Crystal	System	Functional	Remark	Result
As dangling bond (backed by two Ga and one In) with added OH near the interface of Al2O3 on In0.5Ga0.5As(110)	0.6 Å below interface 1 on the In₀.₅Ga₀.₅As side, top Al₂O₃/In₀.₅Ga₀.₅As(110) interface	r2SCAN meta-GGA	one site in one model; the defect moves or rebonds away from this site; the site was built around H, so may be tight; a lower structure may be missing; the passivant doesn't stay bonded at the defect; its depth differs with its charge; not checked against measurements	energy of the passivation reaction with O₂ and H₂ molecules as atom reservoirs, Fermi level at the mid-gap of In₀.₅Ga₀.₅As, exothermic < 0 -3.15 eV; H₂O-based passivation reaction energy with 1/2 H₂ by-product (negative if exothermic), Fermi energy at mid-gap of In₀.₅Ga₀.₅As -0.67 eV
three-N-backbonded Ga dangling bond plus OH near the interface between Si₃N₄ and the polar faces of Al₀.₂₅Ga₀.₇₅N	depth 0.6 Å in Al₀.₂₅Ga₀.₇₅N from interface 1 between metal-polar (0001) Al₀.₂₅Ga₀.₇₅N and Si₃N₄	r2SCAN meta-GGA	one site in one model; the site was built around H, so may be tight; a lower structure may be missing; the passivant also bonds to other atoms; its depth differs with its charge; not checked against measurements	energy of the passivation reaction with O₂ and H₂ molecules as atom reservoirs, Fermi level at the mid-gap of Al₀.₂₅Ga₀.₇₅N, exothermic < 0 -4.32 eV; H₂O-based passivation reaction energy with 1/2 H₂ by-product (negative if exothermic), Fermi energy at mid-gap of Al₀.₂₅Ga₀.₇₅N -1.83 eV